First-principles data

amorphous InGaO_x (In/Ga = 1/1), O atom (bonded to 2 In and 1 Ga at 1.88 to 2.15 Å), defect-free quenched configuration #6 / r²SCAN (remark: such values missed their lab check; a learned potential made the glass) / oxygen-17 quadrupolar coupling C_Q 4.47 MHz / EFG asymmetry parameter η 0.64
clean Ru(0001), band of the symmetric C-H stretch of CH3 bonded to Al (one mode per cell) at the reacting site after the step AlMe2(OiPr) → AlMe(OiPr)* + Me*, in-plane cell area of 1.0 nm² / rev-vdW-DF2 (remark: the product may have lower forms) / mean bond length ⟨r⟩ of the stretching bonds 1.104 Å
CuAu-I ordered In0.5Ga0.5As, Rh substituting for Ga, spin-polarized, total moment 1 μB at charge state +1 and 2 μB at charge state 0 / DD-r2SCAN (remark: the spin is unsure; such values missed their lab check) / FWHM at 0 K of the luminescence from electron capture by a centre of charge +1 0.10 eV / free-to-bound emission linewidth at 0 K (hole capture in charge state 0) 0.09 eV
a free-standing (100) film of 6 cation layers cut from polar orthorhombic (Pca21) HfO2, polar axis c, 1×2 cell, bare, doped with 1 Be for Hf and 1 O vacancy per 51 Å² cell, dopants in the outermost cation layer / one-shot HSE06 on r2SCAN+rVV10 orbitals and geometries (remark: not checked against measurements; the doped film is only metastable) / solution energy per beryllium atom from wurtzite BeO, releasing monoclinic HfO2 0.251 eV per Be